Calculations on holes in Ga3AlO6 (P-1) with HSE06 with spin–orbit coupling yield a thermoelectric power at 900 K and a carrier density of 1e+18 cm⁻³ of 823 μV K⁻¹, a thermoelectric power at 900 K and a carrier density of 1e+19 cm⁻³ of 624 μV K⁻¹, a thermoelectric power at 900 K and a carrier density of 1e+20 cm⁻³ of 426 μV K⁻¹ and a thermoelectric power at 900 K and a carrier density of 1e+21 cm⁻³ of 227 μV K⁻¹.